Calculated properties

Formula, Space group, System, Method, Remark, Result
monoclinic ZrO2, P21/c, "Ge on Zr's site next to Si on Zr's site, charge +1, spin 1/2, about C1 symmetry, nucleus: Zr with 7 O at 2.00 to 2.44 Å, 2.12 Å from the atom with the most spin", DD-PBE0 on HSE06 geometries, -, CQ(⁹¹Zr) 40.8 MHz; N↑ − N↓ in the atom's Voronoi cell -0.015 electrons
amorphous oxide of In and Ga in the atomic ratio 1:1, -, "O atom (bonded to 3 Ga; 3.26 Å from the defect) at an O vacancy (charge 0; the missing O was bonded to 3 Ga; nearest metals Ga at 1.4 Å, Ga at 1.9 Å, Ga at 2.3 Å, In at 3.4 Å and Ga at 3.7 Å)", HSE06 on r2SCAN geometries, such values missed their lab check; a learned potential made the glass, ¹⁷O NMR quadrupolar coupling parameter C_Q 4.23 MHz
Si3N4 on Si(001), -, N atom (bonded to 2 Si at 1.62 to 1.68 Å with an angle of 132°; 4.0 Å from the defect's centre; 0.4 Å into the amorphous Si3N4 from the interface) at a Si vacancy (charge 0; 2.5 Å into the Si from the interface) in a stack, hybrid DFT (HSE06), one small model of the interface; atoms move off their sites, N IAO charge (ground state) -1.05 e
bare TiN(100), -, "C atom (bonded to 3 H and C; 2.8 Å above the adsorbate-free surface's top heavy atom; one of 2 alike) of intact adsorbed tBuCOOH, coverage 0.86 per nm²", PBEsol ΔSCF on r2SCAN+rVV10 geometries, "not checked against measurements; at best metastable, as a reacted form is lower; the hole is probably overscreened in this small cell", "core-level C 1s binding-energy shift (relative to C bonded to 3 H and C in gaseous tBuCOOH, a mean over 3 such atoms, after adding the adsorbate-free surface's work function) -2.00 eV"